First-principles data

## amorphous InGaZnO4 (a-InGaZnO4), O atom (neighbours Zn at 1.89 Å (which has 4 O), In at 2.14 Å (6 O), Zn at 2.20 Å (5 O), In at 2.21 Å (6 O)), quenched structure 3, no defects, broadening of 1 eV, energy axis shifted so the ZnO peak matches experiment
r2SCAN with a full core hole results
remark: not checked against measurements; a learned potential made the glass
O K-edge σ_abs at peak 1 of 4: 0.88 Mb
O K-edge XAS peak cross-section (peak 2 of 4): 0.86 Mb
σ_abs at the 3rd of 4 O K-edge peaks: 0.77 Mb
O K-edge XAS intensity at the top of peak 4 of 4 (as a cross section): 0.61 Mb